crystal; space group; system; theory; remark; highest zone-center phonon [cm-1]
Lu2Ba2O5; P4/mmm; +3% biaxial strain in the (001) plane; GGA-PBEsol; without LO-TO splitting; 744
HgPbS2; Pmc21; on the lattice of CdHgS2; PET-OMat-S (machine-learned potential); without LO-TO splitting; 275
FeS (ferrous sulfide); P63/mmc; -; BLYP; without LO-TO splitting; 328
Rh2WMg; P4/mmm; +4.5% biaxial strain in the (100) plane, other dimensions held; GGA-PBEsol; without LO-TO splitting; 214
Bi2MgO6; P42/mnm; +3% uniaxial strain along [001]; GGA-PBEsol; without LO-TO splitting; 633
MnN (manganese mononitride); P-62m; -; HSE; "doubtful; without LO-TO splitting"; 588
Fr2K3Cl5; C2/m; -; HSE; without LO-TO splitting; 179
Si4GeSn3; Pmm2; at 2 GPa; HSE; without LO-TO splitting; 460
Au2Hf; I4/mmm; -; MACE-MPA-0 (machine-learned potential); without LO-TO splitting; 149
Mo3Ta4; I4/mmm; -; GGA-PBEsol; without LO-TO splitting; 242
Cd6S2SeTe3; P3m1; -; GGA-PBEsol; without LO-TO splitting; 274
GaIn6As3Sb4; Cm; at 1 GPa; CHGNet 0.3.0 (machine-learned potential); without LO-TO splitting; 162
Pt2Nb; Fd-3m; on the lattice of NbCo2; HSE; without LO-TO splitting; 511
RuSi2; Fm-3m; -; MACE-MPA-0 (machine-learned potential); without LO-TO splitting; 265
Ba2MgIn3; Cm; +1.5% biaxial strain in the (001) plane, other dimensions held; r²SCAN; without LO-TO splitting; 205
YScGe2; Amm2; -; r²SCAN; without LO-TO splitting; 232
hcp gold; P63/mmc; +0.5% uniaxial strain along [11-20]; r²SCAN; without LO-TO splitting; 134
Sr3SSe2; Immm; -; GGA-PBEsol; without LO-TO splitting; 202
WC-type niobium mononitride; -; +3.6% shear strain between [11-20] and [0001]; r²SCAN; without LO-TO splitting; 570
TiSSe; P3m1; -; r²SCAN+D3(BJ); without LO-TO splitting; 381
BeCs4As2; R-3m; -; GGA-PBEsol; without LO-TO splitting; 768
Mo5Ti3; P4mm; -; GGA-PBEsol; without LO-TO splitting; 288
ScZr4In; Cmmm; -; HSEsol; without LO-TO splitting; 221
TaSiGe; P3212; -; PET-OMat-S (machine-learned potential); without LO-TO splitting; 347
D022 VAl3; I4/mmm; -; HISS; without LO-TO splitting; 410
RuOsP4; P2/m; on the lattice of OsRuAs4; GGA-PBEsol; without LO-TO splitting; 425
Mg4AuZr; P6/mmm; -; PET-OMAD-S (machine-learned potential); without LO-TO splitting; 328
Ga3InTe3Se; P3m1; +0.75% biaxial strain in the (0001) plane; r²SCAN+D3(BJ); without LO-TO splitting; 287
rhombohedral TaBiBa2O6; -; at 10 GPa; GGA-PBEsol; without LO-TO splitting; 816
Al2GaP3; R3; -; GGA-PBEsol; without LO-TO splitting; 434
InAl3AsBi3; Amm2; on the lattice of InAl3AsSb3; r²SCAN; without LO-TO splitting; 349
RuCuAl2; Cm; -; GGA-PBEsol; without LO-TO splitting; 378